Simulation summary

At the HISS level, an O vacancy with added 2 H near the interface of SiO2 on Si(001) (model 3) (d$_{int}$ = 5.6 Å (in a-SiO$_{2}$, from interface #1)) (remark: one site in one model; one charge is only metastable; the passivant doesn't stay bonded at the defect; includes a wider rearrangement of the stack; its rebonding leaves an atom further out short of a bond; the defect moves or rebonds away from this site; the same calculation in HSE06 missed its lab check) shows a (+4/0) charge transition level above the Si VBM of -1.28 eV.

At the TASK level, interstitial H near the interfaces of the HfO$_{2}$/SiO$_{2}$ stack on Si(110) (1.8 Å into the amorphous SiO2 from interface 1, the upper (110) face of Si against SiO2, bonded to 1 O at charge +1, bonded to 1 Hf + 1 Si at charge -1) (remark: one site in one model; one charge is only metastable; the H stays a proton, with its electrons on the stack's own atoms; its depth differs with its charge; the same calculation in HSE06 missed its lab check) shows a (0/-1) charge transition level above the Si VBM of -0.26 eV.